Calculated properties

[DFT-r2SCAN] cubic U3Si: colour parameter L* = 84, CIELAB a* (+ red, − green) = 2, b* = 5, C* value in CIELAB color space = 5
[DFT-r2SCAN] Pd4SnTe in Cmcm, orthorhombic: mean net atomic charge of Pd from Bader analysis = -0.24 e, mean net atomic charge of Sn from Bader analysis = 0.80 e, mean net atomic charge of Te from Bader analysis = 0.14 e
[DFT-r2SCAN] AgAu7 in Fm-3m: free-carrier plasma energy without interband screening = 8.48 eV, −ε′/ε″ (633 nm) = 7.8, solar absorptance of an opaque sample = 20 %, visible light transmittance of a 10 nm film = 63 %, absorptive part ε_2 of the interband dielectric function averaged from 800 to 2500 nm = 3.2
[DFT-r2SCAN] Co3Te2Se2 in C2/m: Te-site V_zz = -8.03 ×10²¹ V/m², η_Q(Te) = 0.62, Se-site V_zz = 9.34 ×10²¹ V/m², η_Q(Se) = 0.04